DFT results

Within DFT (PBE), a 2D slab of Ge1 S8 Sn3 (uniaxial strain of +2% parallel to the shortest primitive vector) is found to have an ionization energy of 7.05 eV.
Within DFT (PBE), Ba3 Hf1 O9 Sn2 (Pmmm) (lattice parameters set to Ba<sub>3</sub>HfTi<sub>2</sub>O<sub>9</sub> values) is found to have a computed smallest direct gap of 2.202 eV.
As1 In3 P2 (Cc) was studied in DFT (PBE), where its hole mass (harmonic mean over directions) equals 0.068 m_e.
Within DFT (PBE), Al1 N6 Nb4 Zr1 (P3m1) (remark: doubtful: it includes the strain energy of another functional's geometry) is found to have a formation energy of -1.12 eV per atom.